Computed values

[r2SCAN+D3(BJ)-ATM] CaMgGa2 (space group P4/mmm), Ag substituting for Mg, 1 in 8: energy of substitution = 0.61 eV
[vdW-DF3-opt1] delta-phase Y₄Zr₃O₁₂(0001) surface, 8.8 Å film (remark: doubtful: it includes the strain energy of another functional's geometry): γ_surf = 1.09 J/m^2
[BLYP] Ti₂Si₅C₇ (space group R3m), phosphorus dopant on a silicon site (P_Si) (site 2 of 5), 20% P (remark: doubtful: the moment doesn't fit the electron count, so bands are partly filled on this k-mesh): total spin magnetic moment of the cell = 0.705 μ_B, largest local spin magnetic moment μ_spin = 0.404 μ_B
[MS-PBEl] PtCu₆(10-11) surface (space group R-3m), 10.4 Å film (remark: doubtful: it includes the strain energy of another functional's geometry): γ_surf = 1.62 J/m^2
[PET-MAD-S 1.6 (machine-learned potential)] HfRh₂Al₅ (space group I4/mmm) (remark: without LO-TO splitting): highest Γ-point phonon frequency = 360 cm^-1
[DFT (r2SCAN)] Sc₃Ag₂Ga₄(001) surface (space group C2/m), 21.8 Å film: γ_surf = 1.14 J/m^2
[DFT (PBEsol)] Nb₂V₃Mo₂(10-11) surface (space group R-3m), 11.2 Å film: electron work function = 3.86 eV
[MS0] cubic BaSnO₃, magnesium dopant on a tin site (Mg_Sn), 1 in 8 (remark: doubtful: it includes the strain energy of another functional's geometry): energy of substitution = 1.66 eV
[r2SCAN+D3(BJ)] Ti₂Si₃C₅ (space group I-4m2), tantalum dopant on a titanium site (Ta_Ti), 1 in 10 (remark: doubtful): total spin magnetic moment of the cell = 0.091 μ_B, largest local spin magnetic moment μ_spin = 0.005 μ_B
[DFT (r2SCAN)] SrRh₂Zn (space group R-3m): formation energy from the elements = -0.34 eV/atom
[PET-OMat-S (machine-learned potential)] Ag₂CdHg₃Al₂S₈ (space group C2): v_t (polycrystal) = 1.540 km s⁻¹, θ_D from the mean sound velocity = 178.3 K
[DFT (PBEsol)] Pt₇Ag₅(100) surface (space group P2/m), 17.8 Å film: average DOS within approximately ±0.2 eV of the Fermi level = 0.935 states/eV per atom